{"compound": "K2ZrF4Br2", "space_group": "I4/mmm, #139", "method": "DFT (PBEsol)", "Debye temperature from elastic wave velocities [K]": 160.0}
{"compound": "La2Ti2HfZrPt4", "space_group": "C222, #21", "method": "DFT (PBEsol)", "Debye temperature from elastic wave velocities [K]": 227.2}
{"compound": "CaVF5", "space_group": "Immm, #71", "method": "SevenNet-0 (machine-learned potential)", "remark": "not the ground state", "Debye temperature from elastic wave velocities [K]": 425.4}
{"compound": "FeSbP", "space_group": "Pmn21, #31", "system": "in the unit cell of RuSbP", "method": "DFT (r2SCAN)", "Debye temperature from elastic wave velocities [K]": 444.8}